| crystal | case | functional | time of the highest potential energy [fs] | distance of the struck atom from its site (at the highest potential energy) [Å] | closest N-N approach in the cell [Å] | closest N-O approach in the cell [Å] | closest N-Si approach in the cell [Å] | closest O-O approach in the cell [Å] |
|---|---|---|---|---|---|---|---|---|
| Si₂N₂O | PKA on the Si sublattice, sinoite-type lattice with c < b < a, bonded to 3 N, 1 O, 200-atom cell at 0 K, recoil roughly 3° from anti-parallel to one bond, 68° from a bond to a neighbour, 81° from c, its line 1.6 Å off the N atom 0.7 Å ahead, one trajectory, recoil energy 42.8 eV | r2SCAN molecular dynamics | 89.3 | 5.91 | 2.45 | 2.23 | 1.50 | 2.64 |